Q: What does r2SCAN+rVV10 give for SnGeTi2O6 (Pm) (remark: doubtful: the cell and its end members may not have kept one structure)?
A: The ΔE_mix vs. P21/m SnTiO3 and P21/m GeTiO3 is 6.605 meV atom⁻¹.